Task: estimate the binary-encounter-Bethe (BEB) theory on G0W0 levels//ωB97X-D3(BJ) result for gaseous HNCO (name: isocyanic acid) (remark: this method missed its lab check).
Answer: maximum total electron-impact ionization cross section 5.02 Å²

Task: estimate the RPBE//r²SCAN+rVV10 result for the etch step (*Ge)(*GeH)2GeH + NH3(g) → (*GeH)2GeH(NH2) + *GeH (NH3 breaking the Ge-Ge back bond) on Ge(110) with a monolayer of H (one on each outermost Ge atom) (1.36 nm² cell) (remark: not checked against measurements).
Answer: pre-reaction adsorption energy (negative = favorable) 0.06 eV, energy change on forming the product from the separated reactants 1.13 eV and reaction energy ΔE at the best site identified (product minus isolated reactants) 1.07 eV

Task: estimate the harmonic transition-state theory on optB88-vdW//rev-vdW-DF2 result for HCOOH* → HCOO* + H*, Rh(111), 2.5 Me-amd nm⁻² precoverage (1.57 nm² cell, Me-amd: N,N'-dimethylacetamidinate) (remark: the same calculation in rev-vdW-DF2 missed its lab check on clean surfaces' barriers; any barrier to entering the layer is left out).
Answer: log10 of the reactive sticking coefficient at 300 °C, neglecting site blocking by the layer 0.0

Task: estimate the r²SCAN ΔSCF result for an In atom (with a share of the trapped electrons; neighbours O at 2.13, 2.23, 2.25 and 2.27 Å; nearest metal Zn at 2.78 Å; 1.54 Å from the defect) at an O vacancy with one H 2.2 Å away (charge -1; as H on metal; the missing O was bonded to 2 In and 2 Ga; the metals nearest to the vacant site are In at 1.5 Å, Zn at 1.7 Å, In at 2.3 Å, Ga at 2.8 Å and Ga at 3.7 Å) in amorphous indium gallium zinc oxide with an atomic ratio of In:Ga:Zn = 4:2:3 (remark: not checked against measurements; a learned potential made the glass; metals trap two of the electrons, and in HSE06 such forms are almost never as stable as charge +1; without the cell's charged background, about 0.2 eV higher per unit of positive charge).
Answer: In 3d chemical shift in binding energy, referenced to the average of all In sites in the defect-free film 0.06 eV

Q: What does rev-vdW-DF2 give for an ordered monolayer of the amine C6H7N (R-NH2 → RNH2*, R = phenyl) on clean Cu(110) (remark: not checked against measurements; a thicker slab binds a little more weakly; a small difference, which magnifies errors)?
A: The grafting energy per additional molecule between grafting densities of 3.19 and 3.72 nm⁻² (negative = favourable) is -0.9 eV and the grafting energy per additional molecule between grafting densities of 3.72 and 4.46 nm⁻² (negative = favourable) is -0.6 eV.

Q: What does r2SCAN give for a Cl–Si defect pair (Cl_O–Si_Zr) in monoclinic zirconium(IV) oxide (P2₁/c) (charge -1, at a 3-fold site of O, C1 symmetry, local vibrational mode: the only one, mainly a stretch of O-Si) (remark: its lab check passed, but had no case like this; may lie within the host's longitudinal optical band)?
A: The change in harmonic wavenumber when the defect's silicon-28 atom is replaced by silicon-30 is -5.3 cm⁻¹.

Q: What does r2SCAN give for an O atom (bonded to 3 In at 2.08 to 2.13 Å) in amorphous In-Ga oxide (In:Ga = 2:1) (defect-free, quenched sample 4) (remark: such values missed their lab check; a learned potential made the glass)?
A: The ¹⁷O QCC (C_Q) is 3.42 MHz and the η_Q is 0.49.

Task: estimate the HSE06 ΔSCF on r²SCAN geometries result for vanadium (V, which isn't a vacancy) on Hf's site in HfSiO4 (I41/amd) (charge +1, atom: O with 1 Si at 1.66 Å, 1 V at 1.96 Å and 1 Hf at 2.37 Å, 2.0 Å from the defect) (remark: such values missed their lab check).
Answer: binding-energy shift of the O 1s photoemission peak from its position in the defect-free material 0.36 eV

Task: estimate the PBEsol result for boundary diffusion of Sn in hcp Ru along the (101̄2)[12̄10] symmetric tilt boundary (remark: the same calculation in r2SCAN missed its lab check).
Answer: relative energy of substitutional Sn, referenced to the most stable Sn state there 0.00 eV and relative energy of the substitutional Sn–vacancy pair on Ru sites, referenced to the most stable Sn state there 1.04 eV

Task: estimate the r²SCAN+rVV10 result for the band of the O-H stretch of OH bonded to Hf (the 3rd highest in wavenumber of 3 such; one mode per cell) at the reacting site before the step Hf-O-H* + AlMe3 → Hf-O-AlMe2* + CH4 (earlier: HfCl4 binds at O-H and loses Cl as HCl, then H2O replaces the grafted group's Cl with OH, releasing HCl (three times)) on hydroxylated α-cristobalite SiO₂(101) (single silanols, 4.9 OH/nm²) (1.6 nm² cell) (remark: such values missed their lab check in r2SCAN+rVV10).
Answer: harmonic frequency 3807 cm⁻¹, anharmonic frequency (Morse estimate) 3623 cm⁻¹ and ω_harm (D in place of H) 2771 cm⁻¹

Task: estimate the harmonic transition-state theory on optB88-vdW//rev-vdW-DF2 result for the surface reaction Mo(CH₃)Cl₄(ads) + H(ads) → MoCl₄(ads) + CH₄(ads) on Mo(111) (remark: the same calculation in rev-vdW-DF2 missed its lab check on barriers; the path may rise further; a lower minimum lies just before the saddle; only an estimate, as no saddle converged; further bonds break past the saddle).
Answer: log10 of the forward rate constant in site⁻¹ s⁻¹ at 200 °C and unit coverages 11.3, log10 of the forward rate constant in site⁻¹ s⁻¹ at 300 °C and unit coverages 11.6 and log10 of the forward rate constant in site⁻¹ s⁻¹ at 400 °C and unit coverages 11.8

Task: estimate the r2SCAN result for Cu on Si's site in 3C-SiC (F-43m) (net spin 3 μB at charge 0 and 2 μB at charge -1) (remark: the spin is unsure; from an extrapolated curve; such barriers missed their lab check, and real ones can be far lower).
Answer: electron capture barrier E_b (classical, CCD, initial charge state q = 0) 0.16 eV

Task: estimate the HSE06 on r²SCAN+rVV10 geometries result for a free-standing (110) slab of tetragonal (P42/nmc) Hf₀.₅Zr₀.₅O₂ with 6 cation layers (indexed on a 3.6 × 3.6 × 5.2 Å cell, Hf and Zr in alternate planes, with 1 HF taken up on each face per 26 Å² cell) (remark: not checked against measurements; the bare film is only metastable; it may have no barrier to the lower form; only metastable).
Answer: binding energy per adsorbed HF relative to the pristine film (negative for favorable binding) -2.194 eV

Q: What does r²SCAN ΔSCF on r²SCAN+rVV10 geometries give for a Cl atom (bonded to Si of the surface) of reacted SiCl4 (split into Cl3Si (on Si) and Cl (on Si)) on bare Si(111), with adatoms and rest atoms (2×2) (coverage 0.65 per nm²) (remark: its lab check passed, but had no case like this; the real surface's full reconstruction is left out; other products may be lower)?
A: The binding energy E_b of the chlorine 2p3/2 level with respect to the vacuum level of the surface without adsorbates (calibrated to one measured line) is 203.70 eV.

Task: estimate the r²SCAN-D4//ωB97X-D3(BJ) result for the reactant complex of the gas-phase abstraction Sc(Me-amd)Cp2 + CH3 → Sc(CH3NC(CH2)NCH3)Cp2 + CH4 (doublet; Me-amd: N,N'-dimethylacetamidinate) (remark: not checked against measurements).
Answer: H(298 K) − ΣH(free reactants, 298 K) -5.2 kJ mol⁻¹

Task: estimate the ωB97M-V/SMD//B3LYP-D4 with no outer waters result for the reaction [Co(H₂O)₆]²⁺ + C₆H₁₅NO₃ ⇌ [Co(C₆H₁₅NO₃)(H₂O)₂]²⁺ + 4 H₂O in aqueous solution (ligand, in any protonation state: triethanolamine) (remark: this method missed its lab check; the method's mean absolute error on like measurements is 9.3 log units).
Answer: log K for binding at 25 °C 10.0 and standard Gibbs free energy of reaction at 25 °C -57.3 kJ mol⁻¹